Computed values

At the r²SCAN on HSE06 geometries level, a Mg_Al-Zn_Al pair in corundum (Al2O3) (charge 0, spin 1, about C1 symmetry, nucleus: O with 3 Al at 1.87 to 2.00 Å and 1 Zn at 2.05 Å, 2.63 Å from the atom with the most spin) (remark: the sign means little, as η is near 1) shows a ¹⁷O quadrupole coupling constant of -2.94 MHz. According to r²SCAN, an O atom (bonded to 2 In, 1 Ga and 1 Zn; 2.82 Å from the defect) at an O vacancy holding one H (charge +1; as H on metal; the missing O was bonded to 2 In and 2 Ga; nearest metals In at 2.1 Å, Ga at 2.2 Å, Ga at 2.4 Å, In at 2.5 Å and Zn at 2.9 Å) in amorphous multicomponent oxide with In, Ga and Zn cations in a mole ratio of 2:3:1 (remark: such values missed their lab check; a learned potential made the glass) has a C_Q (e²qQ/h) of ¹⁷O of 2.84 MHz and a quadrupole asymmetry parameter η of 0.38. At the r²SCAN level, an O atom (of a hydroxyl; neighbours Ga at 1.91 Å (which has 4 O), Ga at 1.93 Å (5 O); H at 0.983 Å; 0.98 Å from the defect) at interstitial H (charge +1; as a hydroxyl; nearest metals Ga at 2.4 Å, Ga at 2.4 Å, Ga at 2.8 Å, Zn at 2.9 Å and Ga at 3.0 Å) in amorphous In-Ga-Zn oxide (In:Ga:Zn = 1:4:1) (remark: such values missed their lab check; a learned potential made the glass) shows a C_Q (e²qQ/h) of ¹⁷O of 6.22 MHz and a quadrupole asymmetry parameter η of 0.57. At the rev-vdW-DF2 level, Al(C2H5)2(hfac) adsorbed on Al/Cu-terminated θ-CuAl2(101) (hfac: hexafluoroacetylacetonate) (remark: this method missed its lab check) shows an energy of adsorption (negative = exothermic) of -1.83 eV and a formation energy E_f with respect to solid aluminum and gaseous CH4, H2O, HF and H2 of 8.89 eV. According to harmonic transition-state theory on rev-vdW-DF2, CH3OH(ads) → CH3O(ads) + H(ads) on acetylacetonate-covered Rh(111) (1.3 ligands/nm²) (1.57 nm² cell, acac: acetylacetonate) (remark: this method missed its lab check on clean surfaces' barriers; any barrier to entering the layer is left out) has a decadic logarithm of the reactive sticking coefficient at 300 °C in the absence of blocking by the layer of -3.1. At the r²SCAN+rVV10 level, Ta at the coincidence interface of Cu(111) with two sheets of graphene (substituting for Cu 0.7 Å from the interface plane, one solute atom per 0.66 nm², matched at 12:13 surface cells, rotated by 16.1°, graphene strained by -1.5% and -1.5%) (remark: not checked against measurements; an idealized interface, with no sites tried inside the graphene) shows a segregation energy ΔE_seg from a bulk Cu substitutional site (negative if bound) of -0.01 eV. At the r²SCAN+rVV10 level, the ligand transfer F* + TiCl4 → Cl* + TiFCl3, which hands Cl to a top Zr atom (originally bonded to 6 F) on β-ZrF4(-111) (1.80 nm² cell) shows an interatomic Cl-Zr distance in the activated complex (bond made by the reaction) of 2.40 Å, an interatomic Ti-F distance in the activated complex (bond made by the reaction) of 1.82 Å, an interatomic Ti-Cl distance in the activated complex (bond cleaved by the reaction) of 3.29 Å, an interatomic F-Zr distance in the activated complex (bond cleaved by the reaction) of 2.31 Å and a ν_imag of the transition state (lower bound) of 17 cm^-1. According to DD-r²SCAN, a Sn_Zn-H_i pair in ZnO (net spin 0 μB at charge +3 and 1 μB at charge +2, in a metastable form at charge +3) (remark: one charge is never the lowest (negative U); the pair isn't bound at some charges) has a configuration-coordinate difference ΔQ between the q = +3 and q = +2 equilibrium geometries of 6.63 amu^½ Å and a largest single-atom relaxation between charge states +3 and +2 of 1.41 Å. At the rev-vdW-DF2 level, the reaction AlH2(N(CH3)2)* → AlH(N(CH3)2)* + H* on Al/Ru-terminated RuAl(110) shows an Al-H separation at the saddle point for the dissociating bond of 2.46 Å, a ν‡ (magnitude of the imaginary frequency, fixed slab) of 392 cm^-1, a net Bader charge of the adsorbate at the transition state of 0.63 e and a ΔZPE‡ (forward) of -0.04 eV. At the PBE0-D3(BJ)/SMD//B3LYP-D4 level, aqueous hydrolysis of the Si-O bond of Si(OH)2-O in the ring Si(OH)2O(SiH2O)2 (a cluster model of strained SiO2), assisted by H3PO4 (3 further explicit waters, etchant at 1 mol/L, associative path) (remark: this method missed its lab check) shows a G_rel of the reactant complex (RC) at 25 °C, with the infinitely separated reactants set to zero of 11.9 kJ mol⁻¹ and a Gibbs free energy of the first intermediate (adduct) relative to the separated reactants at 25 °C of 49.8 kJ mol⁻¹. At the r²SCAN+rVV10 level, one Cs atom on free-standing monolayer 1H-WS2 with O in place of one S of the upper face (at the transition state for passing through) shows a z − z_mid, with z_mid the mid-plane of the sheet of -0.20 Å, a Bader charge on the Cs atom of 0.62 e, a local magnetic moment on the Cs atom from Hirshfeld partitioning of 0.08 μB, a total magnetization of 1 μB, a shortest Cs-O distance of 2.34 Å and a shortest Cs-W distance of 2.44 Å. At the PBEsol on r²SCAN+rVV10 geometries level, Hf-substituted perovskite BaZrO3 (2 Hf on Zr sites per 8 formula units) (one quasi-random cell, stress-free, space group Cmcm, pseudocubic axes a ≤ b ≤ c) (remark: not checked against measurements; its symmetry isn't settled) shows an a-axis Born effective charge averaged over the Ba atoms of 2.75 e, a mean Born charge of barium in the b direction of 2.75 e, a mean cc component of the Born effective charge tensor of Ba of 2.75 e, an a-axis Born effective charge averaged over the Hf atoms of 6.01 e, a mean Born charge of hafnium in the b direction of 6.01 e and a mean cc component of the Born effective charge tensor of Hf of 5.82 e. At the dielectric-dependent range-separated hybrid r²SCAN level, Co on B's site in free-standing monolayer h-BN shows a stable charge state at midgap Fermi level of 0.00 e, a highest stable charge state of 1 e and a most negative stable charge state of -1 e. According to r²SCAN+rVV10, the band of the bend of CH bonded to two C and Hf (the highest in wavenumber of 4 such; 2 modes per cell) at the reacting site after the step O-H* + Hf(MeCp)2Me(OMe) → O-Hf(MeCp)2Me* + MeOH on hydroxylated α-cristobalite SiO2(101) (single silanols, 4.9 OH/nm²) (1.6 nm² cell) (remark: not checked against measurements; the product may have lower forms) has a per-cell infrared absorption intensity for light polarized normal to the surface of 3.2 km/mol. At the r²SCAN molecular dynamics level, the recoil ejection of HCl from the surface of rearranged form of bare monoclinic HfO2(001), then modified (added HCl: 8.5 per nm²) (kick along the outward normal to the group HCl as a whole, which has no covalent bonds to the surface and whose Cl is outermost, 1.06 nm² cell at 0 K, one trajectory after a recoil of 0.1816 eV) shows a magnetic moment enclosed by the atom-centred spheres of the HCl at a simulation time of 52.3 fs of 0.00 μB and a magnetic moment enclosed by the atom-centred spheres of the HCl at a simulation time of 110.8 fs of 0.00 μB. At the r²SCAN level, the recoil ejection of Ti from the surface of fluorinated anatase TiO2(001), with 4.7 terminal F per nm² (kick along the outward normal to the Ti atom, which has 5 Ti-O bonds to the surface and lies 1.67 Å below the highest atom, 1.28 nm² cell at 0 K) (remark: not checked against measurements; the free atom's calculated spin isn't the real one's) shows a neutral Ti removal energy at frozen geometry of 21.83 eV.